single oxygen vacancy with an added NH unit near the amorphous HfO<sub>2</sub>/amorphous In<sub>2</sub>O<sub>3</sub> heterointerface, within non-crystalline HfO<sub>2</sub>, 1.0 Å from interface no. 1 | r2SCAN (remark: one site in one model; the passivant doesn't stay bonded at the defect; its depth differs with its charge; the same calculation in HSE06 missed its lab check) | transition level above valence band of amorphous In2O3 (+4/+3) 0.52 eV | transition level above valence band of amorphous In2O3 (+3/+1) 0.69 eV